DFT results

crystal, symmetry, system, theory, remark, result
Ta-Fe-Ir-Ni compound TaFeIrNi, No. 47, -, PBEsol, doubtful, "MAE (positive for easy axis) 0.061 meV atom⁻¹; volumetric magnetocrystalline anisotropy Kmc (positive for easy axis, negative for easy plane) 0.753 MJ/m³"
Hf-Mn-Cu compound Hf5Mn4Cu, No. 123, -, r2SCAN, -, heat of formation -0.1 eV atom⁻¹
hafnium selenide HfSe3, No. 11, -1% biaxial strain in the (001) plane, HSE06+D3(BJ), -, calculated min. direct gap 1.224 eV
Sr-Sc-Ir-Ga compound SrScIr2Ga2, No. 164, -, WC, -, density of electronic states g(E) within roughly 0.2 eV on either side of the Fermi level 0.324 states/eV per atom
La-Pd-Ag compound La4PdAg3, No. 25, "+1.5% biaxial strain in the (001) plane, other dimensions held", vdW-DF2, -, density of electronic states g(E) within roughly 0.2 eV on either side of the Fermi level 1.076 states/eV per atom
Y4SeTe5, C2/m, on the lattice of Y4STe5, HSE06, -, calculated bandgap 0.0 eV
Ti-Sn compound Ti3Sn, No. 221, -1.2% biaxial strain in the (110) plane, HSE06, -, volume 18 Å3/atom
ordered BaSn0.5Ge0.5O3, No. 123, +1.2% biaxial strain in the (001) plane, optB86b-vdW, doubtful: so small a gap may close between the k-points, calculated bandgap 0.0 eV
C14H12N2S4, P-1, -, r2SCAN+D3(BJ), -, volume 11 Å3/atom
AuBe5-type UNi5, -, +1.5% biaxial strain in the (111) plane, PBEsol, -, ΔE vs. the undeformed cell 5.912 meV atom⁻¹; average in-plane stress (tensile positive) 4.992 GPa
C6H9N3S2, No. 4, "+3% biaxial strain in the (001) plane, other dimensions held", HSE06+D3(BJ), doubtful: the cell isn't fully relaxed, electron band mass 1.79 m_e
HfRh, P4/mmm, on the lattice of TiRh, BLYP, -, density of electronic states g(E) within roughly 0.2 eV on either side of the Fermi level 0.902 states/eV per atom; ⟨vF⟩ 4.881 10⁵ m/s